Calculated properties

We ran MACE-MPA-0 (machine-learned potential) on Sc3NO3 [P21/m] and found that its cell volume per atom is 11.7 A^3/atom.